When NiPd2Fe [P4/mmm, no. 123] (+2% biaxial strain in the (001) plane, other dimensions held) is calculated with HSE06, the calculated band gap is 0.0 eV.
When C10H6O6 [C2/c, no. 15] (at 6 GPa) is calculated with rVV10 (remark: without LO-TO splitting), the highest zone-center phonon frequency is 3287 cm⁻¹.
We ran r2SCAN on MnFe3PtCo [Pmm2, no. 25] (on the lattice of MnFe3PtPd) and found that its net magnetic moment is 2.5 μB per atom.
When Mo4ReS9Te [Cm, no. 8] is calculated with rVV10, the calculated band gap is 0.0 eV.